| Formula | Symmetry | Case | Functional | Calculated largest energy gap near the Fermi level [eV] | Calculated E_LUMO − E_HOMO [eV] |
|---|---|---|---|---|---|
| β-Y2Si2O7 | C2/m | Te substituting for Si, 1 in 6 | HSE06 hybrid DFT | 4.768 | 4.768 |
| CaB12Sn | #225 | - | optB88-vdW | 0.398 | 0.398 |